Calculated properties

Formula  Space group  Theory  Volume [Å³/atom]
triclinic Nd8TaO4(AsO4)7  P1  r2SCAN meta-GGA  13
monoclinic Cr4ZrN5  C2/m  r2SCAN meta-GGA  10
rhombohedral CsHf2N3  R-3m  r2SCAN meta-GGA  15
InGaN2  P-4m2  r2SCAN meta-GGA  13